First-principles data

In3AlB2N6 [P31m, trigonal]
functional: DFT (PBE)
volume per atom: 11.5 Å^3/atom

W2MoSi6 [Immm, orthorhombic], (001) facet, slab thickness = 14.5 Å
functional: r2SCAN meta-GGA
E_vac − E_F: 5.01 eV

ordered Ga0.5Al0.5N [Pmc2_1, orthorhombic], Mg incorporated on the Al sublattice, 1 out of 8
functional: DFT (PBEsol)
remark: doubtful: the moment doesn't fit the electron count, so bands are partly filled on this k-mesh
total magnetic moment per cell: 0.587 Bohr magnetons
maximum local spin moment: 0.028 Bohr magnetons

AlGa5Se3S3, free-standing 2D crystal
functional: DFT (PBEsol)
a-axis length: 9.794 Å
b lattice parameter: 11.04 Å
thickness d from the bottommost to the topmost atom: 3.114 Å

6H-ZnS, (10-10) facet, slab thickness = 11.1 Å
functional: DFT (PBE)
mean NN distance: 2.269 Å
film thickness (nucleus to nucleus): 10.51 Å
min. internuclear distance: 2.104 Å

Ni2GaBi [Pmn2_1, orthorhombic], (100) facet, slab thickness = 6.1 Å
functional: vdW-DF-C09
electronic DOS in a window of about ±0.2 eV centered on the Fermi energy: 0.729 states/eV per atom

CdZnTe2, (11-20) film, about 9 Å thick ({110} on the underlying cubic axes)
functional: HSE06@PBE
electron affinity χ: 3.33 eV

GaAlAs2 [Pmn21], (100) surface, 12.2 Å film
functional: r2SCAN meta-GGA
VBM depth below vacuum: 5.40 eV

Nb4TeS3Se4, sheet
functional: DFT-LDA
E_f: -0.89 eV per atom

Sn2Ge3SeTe4 [Cm, monoclinic], (010) facet, slab thickness = 6.3 Å
functional: DFT (PBEsol)
specific surface energy: 0.40 J/m²

ordered Sn0.5Ge0.5 [Imm2, orthorhombic], In incorporated on the Sn sublattice (site 1 of 5), In doping level: 10%
functional: r2SCAN meta-GGA
remark: doubtful
electronic DOS in a window of about ±0.4 eV centered on the Fermi energy: 0.144 states/eV per atom

Fe2Co3Al [P4/mmm, tetragonal], (110) facet, slab thickness = 6.1 Å
functional: DFT (PBE)
magnetic moment: 1.59 μB per atom

ReMoW2S8, free-standing 2D crystal
functional: r2SCAN meta-GGA
remark: doubtful: the cell and its end members may not have kept one structure
alloy formation energy referenced to the corresponding MoWS4 and ReWS4 sheets: 3.261 meV atom⁻¹

WMoN2 [Imm2]
functional: optB88-vdW
electronic DOS in a window of about ±0.2 eV centered on the Fermi energy: 0.539 states/eV per atom
mean magnitude of the group velocity on the Fermi surface: 5.661 10⁵ m/s

WSSe [P-3m1, trigonal], free-standing 2D crystal, 1 layer thick
functional: PBE+D3(BJ)
remark: doubtful
electron affinity χ: 3.95 eV

HfSnS2Se2, sheet
functional: DFT-LDA
E_vac − E_F: 6.29 eV

A-type Sc2O3, (10-11) facet, slab thickness = 10.3 Å
functional: HSE06 hybrid DFT
electron affinity χ: 1.59 eV

LiInO2 [I41/amd], (100) surface, 8.7 Å film
functional: HSE06@PBE
calculated smallest direct gap: 3.492 eV

CoAl, slab cut parallel to the (110) plane, roughly 8 Å in thickness, outermost Al sites occupied by B
functional: DFT (PBE)
magnetic moment: 0.35 μB per atom

TiTaV2O8 [P2/m, monoclinic]
functional: DFT (PBE)
calculated electronic band gap: 0.00 eV

NbWSi4 [C2/m], (100) surface, 4.0 Å film
functional: DFT (PBE)
mean NN distance: 2.533 Å
film thickness (nucleus to nucleus): 2.490 Å
min. internuclear distance: 2.489 Å

ordered Hg0.5Zn0.5Se [R3m, rhombohedral], (11-20) facet, slab thickness = 6.3 Å
functional: DFT (PBE)
VBM depth below vacuum: 5.57 eV

MnFeNi2 [I-4m2, tetragonal], (100) facet, slab thickness = 5.3 Å
functional: DFT (PBE)
magnetic moment: 1.98 μB per atom

CuBS2 [I-42d], (110) surface, 3.5 Å film
functional: DFT (PBEsol)
electron affinity χ: 3.78 eV

La2B4O8BrCl [P1, triclinic]
functional: DFT (PBE)
calculated electronic band gap: 3.88 eV

face-centered cubic Pt, neutral Pt vacancy, 27-atom supercell, referenced to the pure elements
functional: DFT (PBEsol)
formation energy: 0.91 eV
observed: Pt (fcc, Fm-3m): vacancy formation energy 1.35 eV

NiCu3 [R-3m, rhombohedral], (11-20) facet, slab thickness = 5.0 Å
functional: DFT (PBEsol)
calculated electronic band gap: 0.00 eV
observed: bulk Cu0.75Ni0.25 (alloy, Fm-3m): band gap 0 eV (metallic, no gap)

ordered Hf0.5Ti0.5Ge [Amm2, orthorhombic]
functional: DFT-LDA
electronic DOS in a window of about ±0.2 eV centered on the Fermi energy: 0.458 states/eV per atom
mean magnitude of the group velocity on the Fermi surface: 4.091 10⁵ m/s

In3Sn [Cmmm, orthorhombic]
functional: DFT (PBE)
a-axis length: 7.214 Å
b lattice parameter: 9.068 Å
lattice parameter c: 3.379 Å
ρ: 6.958 g cm⁻³
mean NN distance: 3.354 Å
mean interatomic distance between indium and its 12 nearest neighbouring atoms: 3.400 Å

BSb, slab cut parallel to the (110) plane, roughly 8 Å in thickness, outermost Sb sites occupied by P
functional: DFT-LDA
remark: doubtful: the gap is so narrow that the bands may be crossed or inverted
calculated smallest direct gap: 0.350 eV

ordered Hf0.5Zr0.5O2 [P2_1/m, monoclinic], (010) facet, slab thickness = 3.6 Å
functional: DFT (PBEsol)
specific surface energy: 0.99 J/m²

ordered KCl0.5Br0.5 [R-3m, rhombohedral], (11-20) facet, slab thickness = 9.0 Å
functional: DFT (PBEsol)
mean NN distance: 3.073 Å
film thickness (nucleus to nucleus): 6.931 Å
min. internuclear distance: 3.025 Å